Simulation summary

Compound  Space group  Functional  Magnetization M [μB per atom]
Cs3CuO3  Cmcm  DFT-r2SCAN  0.00
α-tin(II) diphosphate  P2_1/c  DFT-r2SCAN  0.00